Simulation summary

compound; theory; segregation energy normalised per defect [eV]
Σ = 5 (310) CSL boundary of Cu in its second atomic arrangement with C inserted in cavity no. 2; HSE06 (on a learned potential's structure, coarse mesh); -0.15